DFT results

Q: What does r2SCAN meta-GGA give for Cu₂SeS (P4̄m2)?
A: The luminous transmittance of a 10 nm thick film is 88 %, the spectral width of the indefinite-permittivity range is 0.00 eV and the ⟨ε_2^inter⟩ (800–2500 nm) is 13.

Task: estimate the HSE06 hybrid DFT result for HgMnGa4S8 (P-4).
Answer: computed minimum direct band gap 2.94 eV and computed fundamental gap including spin–orbit effects 2.94 eV

Task: estimate the r2SCAN+rVV10 result for GaAgBa₂Se₅ (Cmc2₁).
Answer: avg. Bader charge (Ag) 0.29 e, avg. Bader charge (Ba) 1.44 e, avg. Bader charge (Ga) 1.02 e and avg. Bader charge (Se) -0.84 e

Task: estimate the r2SCAN+U+rVV10 result for Fe₂MgI₈ (C2/m).
Answer: electron DOS effective mass 4.1 m0, N_c at room temperature 2.1e+20 cm^-3, CB1–CB2 separation within the CBM spin channel 0.03 eV, hole eff. mass 2.9 m0, density of states effective mass of holes 4.2 m0 and effective density of states in the valence band at room temperature 2.2e+20 cm^-3

Q: What does r2SCAN meta-GGA give for Ni₇MgAs₂ (I4/mmm)?
A: The R at λ = 450 nm is 52 %, the R at λ = 550 nm is 60 %, the R at λ = 633 nm is 63 % and the R at λ = 650 nm is 63 %.

Task: estimate the r2SCAN meta-GGA result for Pd₁₄TaZr (P4/mmm).
Answer: volume per atom 15.3 A^3/atom

Q: What does r2SCAN meta-GGA give for Zn₂CuK₃F₉ (C2/m)?
A: The m_e*[010] is 4.1 m0 and the m_e* (18° from [101]) is 6.2 m0.

Task: estimate the r2SCAN meta-GGA result for Rh₂CaB₂ (I4/mmm).
Answer: 3d-projected local density of states at the Fermi level per eV per calcium atom 0.080, 4d-projected local density of states at the Fermi level per eV per rhodium atom 0.067 and 2p-projected local density of states at the Fermi level per eV per boron atom 0.089

Q: What does r2SCAN meta-GGA give for CuPd₅Mn₂ (I4/mmm)?
A: The stiffness matrix element C11 is 251 GPa, the stiffness matrix element C12 is 83.8 GPa, the stiffness matrix element C13 is 145 GPa, the stiffness matrix element C33 is 204 GPa, the stiffness matrix element C44 is 93.6 GPa and the stiffness matrix element C66 is 45.2 GPa.

Task: estimate the r2SCAN meta-GGA result for FeV₄ (C2/m).
Answer: Weiss temperature θ_W -341 K

Task: estimate the r2SCAN+rVV10 result for Li₂CsI₃ (Cmcm).
Answer: avg. Bader charge (Cs) 0.85 e, avg. Bader charge (Li) 0.88 e and avg. Bader charge (I) -0.87 e

Q: What does r2SCAN+rVV10 give for PaPb₂Rb₃S₆ (C2/m)?
A: The splitting of the top two valence bands is 0.55 eV.

Q: What does r2SCAN+rVV10 give for C₆H₆IKO₄S (P2₁/c)?
A: The S NQCC (absolute value) is 0.692 MHz, the highest-frequency S NQR line is 0.394 MHz, the electric field gradient V_zz at I is 112 ×10²¹ V/m², the EFG asymmetry (I) is 0.18, the I NQCC (absolute value) is 1871 MHz and the highest-frequency I NQR line is 558 MHz.

Task: estimate the r2SCAN meta-GGA result for NiFeYGe₂ (I4̄m2).
Answer: Weiss temperature θ_W 44 K

Task: estimate the r2SCAN meta-GGA result for Ga₁₀AgLa₂ (I4/mmm).
Answer: R at λ = 450 nm 64 %, R at λ = 550 nm 62 %, R at λ = 633 nm 64 % and R at λ = 650 nm 64 %

Task: estimate the r2SCAN meta-GGA result for the 99Ru Mössbauer effect in Ru₂FeV (Fm3̄m).
Answer: Ru Mössbauer isomer shift with respect to ruthenium metal -0.06 mm/s and e²qQ for Ru 0.00 mm/s